With MS-B86bl, we obtain for FeMoF6 in R-3 (on the lattice of CuMoF6) a magnetization M of 0.83 Bohr magnetons per atom.
With PBEsol+SOC, we obtain for MgVO3 in R-3 (spins alternating (10-10) planes) a magnetization M of 0.00 Bohr magnetons per atom.